Calculated properties

r²SCAN+D3(BJ) gives a neutral Sn monovacancy in hexagonal Rb-Sn-Bi compound RbSnBi in P63mc (24-atom cell, from the pure elements) (remark: doubtful) a formation energy of 1.48 eV.
r2SCAN gives hexagonal erbium silver silicide ErAgSi in P-62m a density of states within about 0.2 eV of the Fermi level of 1.312 states/eV per atom, a spin polarisation near the Fermi level of -89.18 % and a largest spin moment on one atom of 2.968 μB.
PBEsol predicts that the (11-20) surface of Ni3Si4 in R-3m (5.4 Å film) has a work function of 4.94 eV.
r2SCAN predicts that hexagonal gadolinium platinum phosphide GdPtP(11-20) surface in P-6m2 (6.2 Å film) has a density of states within about 0.2 eV of the Fermi level of 0.337 states/eV per atom, a spin polarisation near the Fermi level of 13.88 % and a largest spin moment on one atom of 6.815 μB.
LDA gives a slab cut parallel to the (001) plane of ferrous fluoride (FeF2) (about 10 Å thick, with H for the outermost F) a net magnetic moment of 1.26 μB/atom.
r2SCAN gives tetragonal KVH2Cl2 in P4/mmm a density of states within about 0.4 eV of the Fermi level of 0.436 states/eV per atom, a spin polarisation near the Fermi level of 100 % and a largest spin moment on one atom of 1.801 μB.
PBEsol predicts that a neutral Rh vacancy in MgRh2Pt in P4/mmm (32-atom cell) has a density of states within about 0.4 eV of the Fermi level of 0.910 states/eV per atom.
HSE06 gives a substitutional O impurity at the P site in hexagonal zirconium lead phosphide Zr5Pb3P in P63/mcm (1 in 4) a substitution energy of -1.13 eV.